Calculated properties

crystal; system; theory; remark; result
a-SiO₂ (4.1 Si-CH₃/nm²); reaction RuO4 → RuO4 (which only trades O with the surface, and is left with no bond to it), 1.45 nm² supercell, gas pressure 10 Pa; transition-state theory on optB88-vdW//r2SCAN+rVV10; "r2SCAN+rVV10 missed its lab check on sticking probabilities; a lower path may exist; a lower, reacted state exists; a product has no bond to the surface, and might desorb; may include the release of crowding strain; one patch of a glass that a learned potential made; other bonds change too; the saddle may be that of another motion; the slab may have a lower form; with estimated vibrations"; "log10 of the net rate per site in s⁻¹, ignoring competing reactions (150 °C) -22.1; log10 of the net rate per site in s⁻¹, ignoring competing reactions (250 °C) -17.8; log10 of the net rate per site in s⁻¹, ignoring competing reactions (350 °C) -14.9; log10 of the net rate per site in s⁻¹, ignoring competing reactions (450 °C) -12.8"
clean (111) facet of Cu; "reaction AlMe2(OiPr) → C5H12AlO* + H* (by C-H scission; AlMe2(OiPr) = isopropoxodimethylaluminium) at a full inhibitor layer of acetic acid (bound by AcOH → C2H3O2* + ½ H2; 6.7 per nm²), less one molecule per cell,, 1.48 nm² supercell, gas pressure 10 Pa"; transition-state theory on optB88-vdW//r2SCAN+rVV10; "not checked against measurements; assumes that the H is carried off; the inhibitors move aside, over an unknown barrier; with estimated vibrations"; "log10 of the net rate per site in s⁻¹, ignoring competing reactions (150 °C) -5.7; log10 of the net rate per site in s⁻¹, ignoring competing reactions (250 °C) -4.6; log10 of the net rate per site in s⁻¹, ignoring competing reactions (350 °C) -4.1"
clean (0001) facet of Ru; "reaction Ru(chd)(CO)3 → C9H7O3Ru* + H* (by C-H scission; Ru(chd)(CO)3 = tricarbonyl(1,3-cyclohexadiene)ruthenium) at a full inhibitor layer of butanal (bound by butanal → C4H7O* + ½ H2; 3.8 per nm²), less one molecule per cell,, 1.57 nm² supercell, gas pressure 10 Pa"; transition-state theory on r2SCAN+rVV10; "not checked against measurements; an unconfirmed saddle; assumes that the H is carried off; the inhibitors move aside, over an unknown barrier; with estimated vibrations"; "log10 of the net rate per site in s⁻¹, ignoring competing reactions (150 °C) 0.2; log10 of the net rate per site in s⁻¹, ignoring competing reactions (250 °C) -0.6; log10 of the net rate per site in s⁻¹, ignoring competing reactions (350 °C) -1.1"
amorphous Si3N4 with 4.3 NH2 and 4.3 NH per nm²; reaction N-H* + Ru(dmpd)2 → N-Ru(dmpd)* + Hdmpd (Ru(dmpd)2 = bis(2,4-dimethylpentadienyl)ruthenium), 1.16 nm² cell, gas at 10 Pa; transition-state theory on ωB97M-V//r2SCAN+rVV10; "r2SCAN+rVV10 missed its lab check on sticking probabilities; its edge-sharing tetrahedra may be unusually reactive; one patch of a glass that a learned potential made; the slab has a lower form"; "log10 of the net rate per site in s⁻¹, ignoring competing reactions (150 °C) -9.1; log10 of the net rate per site in s⁻¹, ignoring competing reactions (250 °C) -7.5; log10 of the net rate per site in s⁻¹, ignoring competing reactions (350 °C) -6.7; log10 of the net rate per site in s⁻¹, ignoring competing reactions (450 °C) -6.0"
clean (110) facet of W; "reaction AlMe2(OiPr) → AlMe(OiPr)* + Me* (AlMe2(OiPr) = isopropoxodimethylaluminium) at a full inhibitor layer of butanethiol (bound by BuSH → C4H9* + S* + ½ H2; 2.7 per nm²), 1.48 nm² supercell, gas pressure 10 Pa"; transition-state theory on rev-vdW-DF2//r2SCAN+rVV10; "not checked against measurements; from a constrained structure, not a true saddle; the inhibitors move aside, over an unknown barrier; the product can fall back, so it assumes a further step that takes 1 s; the top may be a constrained point on the way into the layer; with estimated vibrations"; "log10 of the net rate per site in s⁻¹, ignoring competing reactions (150 °C) -6.7; log10 of the net rate per site in s⁻¹, ignoring competing reactions (250 °C) -8.4; log10 of the net rate per site in s⁻¹, ignoring competing reactions (350 °C) -9.6"
hydroxylated m-ZrO₂(1̄11) with 4.5 bridging OH/nm²; "reaction [C2H5O]* + HfCl4 → Cl* + [C2H5O]HfCl3 at a full inhibitor layer of ethanol (bound by EtOH + OH* → C2H5O* + H2O; 4.5 per nm²), less one molecule per cell,, 1.33 nm² supercell, gas pressure 10 Pa"; transition-state theory on ωB97M-V//r2SCAN+rVV10; "not checked against measurements; no saddle was found; the products lie above the transition state; with estimated vibrations"; "log10 of the net rate per site in s⁻¹, ignoring competing reactions (150 °C) -16.0; log10 of the net rate per site in s⁻¹, ignoring competing reactions (250 °C) -9.3; log10 of the net rate per site in s⁻¹, ignoring competing reactions (350 °C) -4.7"
clean (110) facet of Mo; reaction acetone → C3H5O* + H* (by C-H scission), 1.12 nm² supercell, gas pressure 10 Pa; transition-state theory on rev-vdW-DF2//r2SCAN+rVV10; "this method missed its lab check on sticking probabilities; the adsorbed molecule has a nearly broken bond"; "log10 of the net rate per site in s⁻¹, ignoring competing reactions (150 °C) 4.5; log10 of the net rate per site in s⁻¹, ignoring competing reactions (250 °C) 4.5; log10 of the net rate per site in s⁻¹, ignoring competing reactions (350 °C) 4.4; log10 of the net rate per site in s⁻¹, ignoring competing reactions (450 °C) 4.4"
TiN(111) with a full monolayer of O at the next-layer N lattice sites and 1/3 ML H bonded to O; reaction OH* + H2 → H* + H2O, 0.93 nm² supercell, gas pressure 10 Pa; transition-state theory on r2SCAN+rVV10; this method missed its lab check on barriers; "log10 of the net rate per site in s⁻¹, ignoring competing reactions (150 °C) -28.7; log10 of the net rate per site in s⁻¹, ignoring competing reactions (250 °C) -22.6; log10 of the net rate per site in s⁻¹, ignoring competing reactions (350 °C) -18.6; log10 of the net rate per site in s⁻¹, ignoring competing reactions (450 °C) -15.6"
clean (111) facet of Pt; "reaction MoO2Cl2 → MoO2Cl* + Cl* at a full inhibitor layer of trimethoxy(propyl)silane (bound by Si(nPr)(OMe)3 → SiC6H15O3* + ½ H2; 1.8 per nm²), 1.67 nm² supercell, gas pressure 10 Pa"; transition-state theory on r2SCAN+rVV10; "not checked against measurements; from a constrained structure, not a true saddle; the product can fall back, so it assumes a further step that takes 1 s; the top may be a constrained point on the way into the layer; with estimated vibrations"; "log10 of the net rate per site in s⁻¹, ignoring competing reactions (250 °C) 0.6; log10 of the net rate per site in s⁻¹, ignoring competing reactions (400 °C) -2.4; log10 of the net rate per site in s⁻¹, ignoring competing reactions (550 °C) -4.3"
amorphous Al₂O₃ with 7.2×10¹⁴ OH/cm²; "reaction C4H10O3P* + H* → C4H10 + HO3P* at a full inhibitor layer of butylphosphonic acid (bound by BuPO3H2 + OH* → PC4H10O3* + H2O; 5.4 per nm²), supercell area of 1.11 nm²"; transition-state theory on r2SCAN+rVV10; "this method missed its lab check on layers' densities and losses; a higher saddle may lie on the way; one patch of a glass that a learned potential made; other bonds change too; the loss may only thin the layer; the slab has a lower form; with estimated vibrations"; "log10 of the net rate per site in s⁻¹, ignoring competing reactions (150 °C) -26.7; log10 of the net rate per site in s⁻¹, ignoring competing reactions (250 °C) -19.1; log10 of the net rate per site in s⁻¹, ignoring competing reactions (350 °C) -14.0; log10 of the net rate per site in s⁻¹, ignoring competing reactions (450 °C) -10.2"
Cl/Si(100)-(2×1) at one Cl per dimer atom; reaction Cl* + SiHCl3 → H* + SiCl4, 1.18 nm² supercell, gas pressure 10 Pa; transition-state theory on HSE06-D3(BJ)//r2SCAN+rVV10; r2SCAN+rVV10 missed its lab check on sticking probabilities; "log10 of the net rate per site in s⁻¹, ignoring competing reactions (150 °C) -19.6; log10 of the net rate per site in s⁻¹, ignoring competing reactions (250 °C) -16.0; log10 of the net rate per site in s⁻¹, ignoring competing reactions (350 °C) -13.4; log10 of the net rate per site in s⁻¹, ignoring competing reactions (450 °C) -11.6"